First-principles data

Q: What does PBEsol give for Ga₆In₂N (gallium indium nitride) (Fm3̄m, #225)?
A: The elastic constant C11 is 43.46 GPa, the elastic constant C12 is 51.87 GPa and the elastic constant C44 is -2.39 GPa.

Q: What does MACE-MPA-0 (machine-learned potential) give for Sr3Mn2FeO9 (P3m1)?
A: The minimum optical phonon frequency ω_min at the Γ point (imaginary modes negative) is 29.08 cm⁻¹.

Q: What does HSE06+D3 give for carbon tetrafluoride phase II?
A: The electron effective mass m* is 0.67 m₀.

Task: estimate the r2SCAN+SOC result for the W-Ag compound WAg (Pm3̄m, #221) (external pressure of 9 GPa).
Answer: density of states within about 0.2 eV of the Fermi energy 1.133 states/eV per atom and ⟨v_F⟩ 3.766 10⁵ m/s

Q: What does PET-OMAD-S (machine-learned potential) give for the Ta-Mo-Ga compound Ta₂MoGa₂ (P4/mbm, #127) (remark: without LO-TO splitting)?
A: The ω_max(Γ) is 311 cm⁻¹.

Task: estimate the PET-OMat-S (machine-learned potential) result for ZrTaGaC (zirconium tantalum gallium carbide) (P6̄m2, #187).
Answer: G_Hill 92.98 GPa, E_Hill 230.8 GPa, highest Γ-point phonon frequency of the simulation cell 637.3 cm⁻¹, relative energy vs. the P3̄m1 ordering with 0% heteroatomic pairs 9.220 meV per atom, VRH Poisson's ratio 0.241 and polycrystalline P-wave velocity 5.394 km s⁻¹

Task: estimate the GFN1-xTB (tight binding) result for NbPt₃S₈ (niobium platinum sulfide) (P3̄m1, #164) (under biaxial strain of +2.4% in the (0001) plane) (remark: doubtful: it relaxed to a cell whose proportions differ from the given one's by over 8%).
Answer: average volume per atom 16.7 A^3/atom

Task: estimate the r2SCAN result for the Mg-Sc-Fe compound MgSc₂Fe (P4/mmm, #123).
Answer: average volume per atom 19.3 A^3/atom